DFT results

formula, space group, method, bulk modulus [GPa]
CsRbSnCl6, F-43m, PBE, 9